First-principles data

## BN in F-43m, O on N's site next to a vacancy of N, charge +1, spin 1/2, about Cs symmetry, nucleus: B with 4 N at 1.54 to 1.57 Å, 2.3 Å from the atom with the most spin, mean of 2 alike
r2SCAN on HSE06 geometries results
remark: this charge is never the stable one; in a test radical the isotropic part was over 25% off the all-electron value
a_iso(¹¹B): 16.7 MHz
b(¹¹B) (A∥ = a + 2b): 0.88 MHz